Calculated properties

| compound | case | functional | remark | result |
|---|---|---|---|---|
| amorphous indium-gallium oxide (1:2 In:Ga) | In atom (bonded to 6 O at 2.05 to 2.28 Å), quenched, defect-free, sample ID 7 | r²SCAN | such values missed their lab check, which had only other elements; a learned potential made the glass | quadrupole coupling C_Q of ¹¹⁵In -218 MHz; field-gradient asymmetry η 0.77 |
| In-Ga-Zn oxide (amorphous, 2:1:1 metal atomic ratio) | In atom (bonded to 5 O; 3.97 Å from the defect) at an O vacancy holding one H (charge -1; as H on metal; the missing O was bonded to 1 In, 2 Ga and 1 Zn; nearest metals Ga at 1.6 Å, Ga at 1.6 Å, Zn at 2.1 Å, In at 2.1 Å and In at 3.7 Å) | HSE06 on r2SCAN geometries | such values missed their lab check, which had only other elements; a learned potential made the glass; it may ionize in a larger cell; metals trap two of the electrons, and in HSE06 such forms are almost never as stable as charge +1 | quadrupole coupling C_Q of ¹¹⁵In 210 MHz |